The etch step (*O)SiF(CH3)2 + HCl(g) → *OH + SiClF(CH3)2(g) (HCl breaking the last Si-O back bond) on α-cristobalite SiO2(101) surface with 4.9 single silanols/nm² (cell area 1.63 nm²) was studied in HSE06-D3(BJ)//r2SCAN+rVV10 (remark: r2SCAN+rVV10 missed its lab check on barriers), where its activation barrier (from the adsorbed state) equals 1.25 eV, its transition-state energy (relative to the separated reactants) equals 0.84 eV and its reverse barrier (from the adsorbed products) equals 0.88 eV.